a single Mn adatom on Cu(111) under 1.5% of biaxial compression | transition-state theory on r2SCAN+rVV10 (remark: not checked against measurements; only a scale, as the barrier is under 3 kT) | k_hop per path along the easiest direction (T = 25 °C) 5.8e+11 s⁻¹ | k_hop per path along the easiest direction (T = 100 °C) 7.1e+11 s⁻¹ | k_hop per path along the easiest direction (T = 250 °C) 9e+11 s⁻¹ | k_hop per path along the easiest direction (T = 400 °C) 1e+12 s⁻¹
Au/Ru(0001) (single adatom, 1.5% biaxial compression) | transition-state theory on r2SCAN+rVV10 (remark: not checked against measurements; the program warned about an electronic state; only a scale, as the barrier is under 3 kT) | k_hop per path along the easiest direction (T = 250 °C) 9.9e+10 s⁻¹ | k_hop per path along the easiest direction (T = 400 °C) 1.7e+11 s⁻¹